Simulation summary

Formula  Case  Method  Remark  Result
self-localized holes in the peroxide configuration (q = +2) in an amorphous In-Ga-O network with 1 In to every 1 Ga  localized within a few Å of an O site at the valence band maximum, originally coordinated by one Ga (1.85 Å) and two In (2.02, 2.22 Å), Fermi level at the CBM, referenced to the defect-free film  DD-PBE0  a learned potential made the glass; not checked against measurements, and a related check on crystals missed; one site in one model  formation energy (charge +2) 3.50 eV
reaction Ir(chd)* → Ir(cyclo[CH2CHCHCHCHCH])* + H* on Ir(211)  chd: 1,3-cyclohexadiene  rev-vdW-DF2  this method puts whole depositions too far uphill  reaction energy (each species adsorbed separately) -0.58 eV